| formula | symmetry | method | ΔHf [eV atom⁻¹] |
|---|---|---|---|
| Pb-Sn compound PbSn3 | No. 115 | r²SCAN+rVV10 | 0.09 |
| technetium germanide (Tc2Ge) | No. 62 | DFT (r2SCAN) | 0.03 |
| MnFe8 | I4/mmm | DFT (r2SCAN) | 0.05 |
| CuV2Te4 | C2/m | DFT (r2SCAN) | -0.40 |
| Ca3BiO6 | R-3 | DFT (r2SCAN) | -2.25 |
| Pd-Cu-Be compound Pd2CuBe | No. 123 | DFT (r2SCAN) | -0.40 |
| Yb2(CN2)3 | No. 167 | DFT (r2SCAN) | -0.74 |
| copper gold telluride (CuAuTe3) | No. 15 | DFT (r2SCAN) | 0.06 |
| Pb5ZrTi4O15 | Cmm2 | hybrid DFT (HSE06) | -2.40 |
| ScAlCO | R-3m | rev-vdW-DF2 | -1.54 |
| strontium cadmium oxide (SrCd3O4) | No. 65 | r²SCAN0 | -1.64 |
| DyInO3 | Pnma | DFT (r2SCAN) | -2.84 |
| lanthanum molybdenum oxide (LaMo5O8) | No. 14 | DFT (r2SCAN) | -2.24 |
| Ni-Zn-Al compound Ni5ZnAl2 | No. 55 | r²SCAN+rVV10 | -0.45 |
| PrRh2P | Cmcm | DFT (r2SCAN) | -1.12 |
| copper zirconium selenide (Cu2ZrSe3) | No. 12 | hybrid DFT (HSE06) | -0.93 |